Calculations on the gas-phase reaction CF3C(O)CCOH → CF3C(O)CCO + H with rev-vdW-DF2//PBE0-D3(BJ) (remark: not checked against measurements) yield a ΔrH(298 K) of 268.7 kJ/mol. With ωB97M(2)//PBE0-D3(BJ), we obtain for the gas-phase reaction Mg(iPr)2 → MgH(iPr) + propene (remark: not checked against measurements) a ΔH_rxn at 298 K of 73.5 kJ/mol. Calculations on the gas-phase reaction PH2(tBu) + NH3 → PH(tBu)(NH2) + H2 with PBE0-D3(BJ) (remark: not checked against measurements) yield a ΔH_rxn at 298 K of 22.8 kJ/mol and a ΔrS(298 K, 1 bar) of -29 J/(mol K). With PBE0-D3(BJ), we obtain for the gas-phase reaction SiMe3(NiPr2) → SiHMe3 + iPrN=CMe2 (remark: not checked against measurements) a ΔH_rxn at 298 K of 116.2 kJ/mol and a ΔrS(298 K, 1 bar) of 191 J/(mol K). With r²SCAN-D4//ωB97X-D3(BJ), we obtain for the gas-phase reaction Hf(N(CH3)2)3Cp + C6H5OH → Hf(OC6H5)(N(CH3)2)2Cp + HN(CH3)2 (second reactant: a molecular model of a phenolic hydroxyl; surface modeled: an oxidised carbon mask, or a resist) (remark: not checked against measurements) a ΔrH(298 K) of -84.4 kJ/mol. Calculations on the gas-phase reaction Sc(OtBu)3 + H2O → Sc(OH)(OtBu)2 + tBuOH with r²SCAN-D4//PBE0-D3(BJ) (remark: not checked against measurements) yield a ΔH_rxn at 298 K of 10.4 kJ/mol. Calculations on the gas-phase reaction SEt2 → SHEt + C2H4 with r²SCAN-D4//PBE0-D3(BJ) (remark: not checked against measurements) yield a ΔH_rxn at 298 K of 97.9 kJ/mol. With PBE0-D3(BJ), we obtain for the gas-phase reaction HfCp2Me2 + HF → HfCpMe2F + CpH (remark: not checked against measurements) a ΔH_rxn at 298 K of -24.6 kJ/mol and a ΔrS(298 K, 1 bar) of 62 J/(mol K). With PBE0-D3(BJ)//ωB97X-D3(BJ), we obtain for the gas-phase protolysis Ir(acac)(cod) + N2H4 → Ir(NH2NH)(cod) + Hacac (Hacac: acetylacetone (enol), acac: acetylacetonate, cod: 1,5-cyclooctadiene) (remark: the same calculation in ωB97M-V missed its lab check on transition metals' reaction enthalpies) a ΔrH(298 K) of 99.1 kJ/mol. Calculations on the gas-phase reaction WCl5 → WCl4 + Cl with r²SCAN+rVV10//PBE0-D3(BJ) (remark: spin-orbit coupling is treated only roughly) yield a ΔrH(298 K) of 283.4 kJ/mol. Calculations on the SiCl3 + CHF3 abstraction channel of the gas-phase SiHCl3 + CF3 reaction with PBE0-D3(BJ)//ωB97X-D3(BJ) yield a ΔrH(298 K) of -60.2 kJ/mol. Calculations on the gas-phase addition MoO2Br2 + BCl3 → MoO(BCl2O)Br2Cl with CCSD(T)//ωB97X-D3(BJ) (remark: not checked against measurements) yield a ΔrH(298 K) of -27.4 kJ/mol. Calculations on the gas-phase reaction CH3CH2SH + Si(O)(OSiH3)3 → CH3CHSH + Si(OH)(OSiH3)3 (second reactant: a molecular model of a non-bridging oxygen, which is an Si-O radical; surface modeled: silica) with PW6B95-D3(BJ)//ωB97X-D3(BJ) (remark: not checked against measurements) yield a ΔrH(298 K) of -117.8 kJ/mol. With ωB97M(2)//PBE0-D3(BJ), we obtain for the gas-phase reaction Ti(C6H6)2 → Ti(C6H6) + C6H6 (remark: not checked against measurements; far from the other functionals; a ground state's spin is unsure) a ΔrH(298 K) of 351.3 kJ/mol. With CCSD(T)//PBE0-D3(BJ), we obtain for the gas-phase reaction Ti(C5Me5)(OMe)3 + NH3 → Ti(C5Me5)(NH2)(OMe)2 + MeOH (remark: not checked against measurements) a ΔH_rxn at 298 K of 61.9 kJ/mol. Calculations on the gas-phase reaction Ag(NEtMe) → Ag(NHMe) + C2H4 with ωB97M-V//PBE0-D3(BJ) (remark: not checked against measurements) yield a ΔH_rxn at 298 K of 83.0 kJ/mol, a G(products) − G(reactants) at 298 K and 1 bar of 35 kJ/mol, a G(products) − G(reactants) at 500 K and 1 bar of 1 kJ/mol and a G(products) − G(reactants) at 700 K and 1 bar of -31 kJ/mol. Calculations on the gas-phase reaction CH2CHCHCO → CH2CHCH + CO with CCSD(T)//PBE0-D3(BJ) (remark: not checked against measurements; a large T1 diagnostic; a species has a lower, rearranged form) yield a ΔrH(298 K) of 264.9 kJ/mol. Calculations on the gas-phase reaction Mg(EtCp)2 + NH3 → Mg(EtCp)(NH2) + EtCpH with r²SCAN-D4//PBE0-D3(BJ) (remark: not checked against measurements) yield a ΔH_rxn at 298 K of 99.4 kJ/mol. Calculations on the gas-phase reaction InMe2Cl + NH3 → InMe2(NH2) + HCl with ωB97M-V//PBE0-D3(BJ) in PySCF (remark: not checked against measurements) yield a ΔH_rxn at 298 K of 116.6 kJ/mol. With ωB97M(2)//PBE0-D3(BJ), we obtain for the gas-phase reaction Co(EtCp)2 → Co(cyclo[C(CH2)CHCHCHCH])(EtCp) + CH3 (remark: not checked against measurements; far from the other functionals; a ground state's spin is unsure) a ΔrH(298 K) of 178.5 kJ/mol. With PBE0-D3(BJ)//ωB97X-D3(BJ), we obtain for the gas-phase protolysis SiHCl3 + CH3OH → SiCl3OCH3 + H2 a ΔrH(298 K) of -97.7 kJ/mol. Calculations on the gas-phase reaction BH2N(CH3)2 → BH2N(CH2)(CH3) + H with PBE0-D3(BJ) (remark: not checked against measurements) yield a ΔrH(298 K) of 375.9 kJ/mol and an entropy change of the reaction at 298 K and 1 bar of 127 J/(mol K). Calculations on the gas-phase reaction Zn(C2H5)Cl → Zn(C2H5) + Cl with ωB97M-V//PBE0-D3(BJ) (remark: not checked against measurements) yield a ΔrH(298 K) of 454.4 kJ/mol. With ωB97M-V//PBE0-D3(BJ), we obtain for the gas-phase reaction SeH(NEt2) → SeH2 + EtN=CHMe (remark: not checked against measurements) a ΔH_rxn at 298 K of -0.1 kJ/mol, a G(products) − G(reactants) at 298 K and 1 bar of -51 kJ/mol, a G(products) − G(reactants) at 500 K and 1 bar of -87 kJ/mol and a G(products) − G(reactants) at 700 K and 1 bar of -121 kJ/mol. Calculations on the vapor-phase ligand metathesis of TiBr4 with Zn(C2H5)2 giving Ti(C2H5)Br3 and Zn(C2H5)Br with r²SCAN-D4//ωB97X-D3(BJ) (remark: not checked against measurements) yield a ΔrH(298 K) of -21.4 kJ/mol. Calculations on the gas-phase reaction Si(NHiPr)(OMe)3 → SiH(OMe)3 + HN=CMe2 with PBE0-D3(BJ) (remark: not checked against measurements) yield a ΔH_rxn at 298 K of 159.9 kJ/mol and a ΔrS(298 K, 1 bar) of 187 J/(mol K). With rev-vdW-DF2//PBE0-D3(BJ), we obtain for the gas-phase reaction SiCl2(CH3)2 → SiCl(CH2)(CH3) + HCl (remark: not checked against measurements) a ΔrH(298 K) of 311.8 kJ/mol. With r²SCAN-D4//PBE0-D3(BJ), we obtain for the gas-phase reaction Co(Me-amd)2 → CoH(Me-amd) + CH3NC(CH3)NCH2 (Me-amd: N,N'-dimethylacetamidinate) (remark: not checked against measurements; a ground state's spin is unsure) a ΔrH(298 K) of 271.5 kJ/mol. Calculations on the vapor-phase ligand metathesis of SiF4 with AlH3 giving SiHF3 and AlH2F with r²SCAN-D4//ωB97X-D3(BJ) (remark: not checked against measurements) yield a ΔrH(298 K) of -43.0 kJ/mol. Calculations on the gas-phase reaction AlMe2(OiPr) + H2O → AlMe(OH)(OiPr) + CH4 with ωB97M(2)//PBE0-D3(BJ) (remark: not checked against measurements) yield a ΔH_rxn at 298 K of -138.1 kJ/mol. With ωB97M(2)//PBE0-D3(BJ), we obtain for the gas-phase reaction cyclo[C(CH2CH3)CH2CH2CHCHCH] → cyclo[C(CHCH3)CH2CHCHCHCH] + H2 (remark: not checked against measurements) a ΔrH(298 K) of 110.9 kJ/mol. With ωB97M-V//ωB97X-D3(BJ), we obtain for the vapor-phase ligand metathesis of NbF5 with Al(C2H5)3 giving Nb(C2H5)F4 and Al(C2H5)2F (remark: not checked against measurements) a ΔrH(298 K) of -53.5 kJ/mol, a reaction Gibbs free energy (T = 100 °C, p = 1 bar) of -61.6 kJ/mol, a reaction Gibbs free energy (T = 200 °C, p = 1 bar) of -63.9 kJ/mol, a reaction Gibbs free energy (T = 300 °C, p = 1 bar) of -66.3 kJ/mol and a reaction Gibbs free energy (T = 400 °C, p = 1 bar) of -68.7 kJ/mol.